At the PBE level, a sheet of BiSbSeTe2 (remark: doubtful) shows an electron affinity χ of 4.32 eV. According to WC, an atomically thin sheet of stannic selenide has an electron affinity χ of 5.24 eV.